When a Ga atom (bonded to 4 O; 3.68 Å from the defect) at an O vacancy with one H 3.0 Å away (charge -1; as H on metal; the missing O was bonded to 2 Ga and 1 Zn; the metals nearest to the vacant site are Zn at 1.8 Å, In at 2.0 Å, In at 2.5 Å, Ga at 3.3 Å and Ga at 3.5 Å) in amorphous In-Ga-Zn-O (In:Ga:Zn = 2:3:1) is calculated with r²SCAN (remark: not checked against measurements; a learned potential made the glass; metals trap two of the electrons, and in HSE06 such forms are almost never as stable as charge +1; includes a lasting rearrangement of the glass; without the cell's charged background, about 0.2 eV higher per unit of positive charge; with the core hole its sign may differ), the initial-state gallium 1s core-electron binding energy minus its mean value in the film without defects is 0.11 eV and the initial-state chemical shift of the Ga 1s XPS binding energy from the same atom's defect-free value is 0.15 eV.
When a Ga atom (bonded to 5 O; 3.96 Å from the defect) at interstitial H (charge +1; as a hydroxyl; nearest metals Zn at 2.3 Å, Ga at 2.4 Å, Zn at 2.5 Å, Ga at 2.7 Å and Ga at 3.2 Å) in amorphous GaZnO_x (Ga/Zn = 2/1) is calculated with r²SCAN (remark: not checked against measurements; a learned potential made the glass; includes a lasting rearrangement of the glass; without the cell's charged background, about 0.2 eV higher per unit of positive charge; with the core hole its sign may differ), the initial-state gallium 1s core-electron binding energy minus its mean value in the film without defects is 0.16 eV and the initial-state chemical shift of the Ga 1s XPS binding energy from the same atom's defect-free value is 0.07 eV.
We ran r²SCAN on a Ga atom (bonded to 6 O; 3.83 Å from the defect) at an O vacancy (charge 0; the missing O was bonded to 3 Ga; nearest metals Ga at 1.4 Å, Ga at 1.5 Å, Ga at 2.8 Å, Ga at 3.2 Å and Ga at 3.3 Å) in amorphous form of Ga2O3 (remark: not checked against measurements; a learned potential made the glass; with the core hole its sign may differ) and found that its initial-state gallium 1s core-electron binding energy minus its mean value in the film without defects is -0.06 eV and its initial-state chemical shift of the Ga 1s XPS binding energy from the same atom's defect-free value is -0.16 eV.
We ran r²SCAN on a Ga atom (bonded to 4 O; 3.36 Å from the defect) at an O vacancy holding two H (charge +2; as one H on metal and a hydroxyl; the missing O was bonded to 2 In, 1 Ga and 1 Zn; nearest metals Zn at 1.8 Å, Ga at 1.9 Å, In at 2.8 Å, In at 2.8 Å and In at 3.2 Å) in amorphous In-Ga-Zn-O (In:Ga:Zn = 3:2:1) (remark: not checked against measurements; a learned potential made the glass; without the cell's charged background, about 0.2 eV higher per unit of positive charge; with the core hole its sign may differ) and found that its initial-state gallium 1s core-electron binding energy minus its mean value in the film without defects is -0.04 eV and its initial-state chemical shift of the Ga 1s XPS binding energy from the same atom's defect-free value is 0.05 eV.